Compound	Case	Theory	Remark	Log10 of the prefactor in s⁻¹ (including the zero-point term, 25 °C)	Log10 of the rate constant in s⁻¹ (once the molecule is beside the bond, 400 °C)	Log10 of the rate per bond in s⁻¹ (in equilibrium with the gas at 1 bar, 400 °C)	Log10 of the prefactor in s⁻¹ (including the zero-point term, 400 °C)	Log10 of the rate constant in s⁻¹ (once the molecule is beside the bond, 900 °C)	Log10 of the rate per bond in s⁻¹ (in equilibrium with the gas at 1 bar, 900 °C)
a-GeS2	reaction Ge-S + H2S → Ge-SH + H-S of one molecule with one Ge-S bond, one typical bond, r = 2.26 Å, θ(Ge–S–Ge) = 82°, nearest neighbors of attacked Ge: 4 S, of leaving S: 2 Ge	transition-state theory on r²SCAN+rVV10	not checked against measurements; a learned potential made the glass; no tunnelling or back reaction	13.4	9.3	-4.9	12.8	10.6	-0.7
a-GeSe2	reaction Ge-Se + H2O → Ge-OH + H-Se of one molecule with one Ge-Se bond, one typical bond, r = 2.36 Å, θ(Ge–Se–Ge) = 95°, nearest neighbors of attacked Ge: 4 Se, of leaving Se: 2 Ge	transition-state theory on r²SCAN+rVV10	not checked against measurements; a learned potential made the glass; a higher saddle may lie on the way; no tunnelling or back reaction	12.8	2.3	-0.3	11.4	5.7	2.1
densified SiO2 glass	reaction Si-O + H2 → Si-H + H-O of one molecule with one Si-O bond, attack on Si bonded to 4 O, cleaving one 1.65 Å bond to O that bridges 2 Si at 124°, site chosen for low product energy	transition-state theory on r²SCAN+rVV10	not checked against measurements; the glass is a bond-switching model; no tunnelling or back reaction	12.3	-2.7	-10.1	12.0	3.4	-3.0